Calculations on electrons in Pb3SnTe4 (space group Pm-3m) with HSE06 + SOC yield a Seebeck coefficient at 900 K (doping 1e+18 per cm³) of -42 μV/K, a Seebeck coefficient at 900 K (doping 1e+19 per cm³) of -72 μV/K and a Seebeck coefficient at 900 K (doping 1e+20 per cm³) of -123 μV/K.